PET-OMAD-S (machine-learned potential) run on Ga2SbBi (P-4m2) finished: B0 = 43 GPa
SevenNet-0 (machine-learned potential) run on titanium gallium bromide TiGaBr6 (R-3) finished: B0 = 15 GPa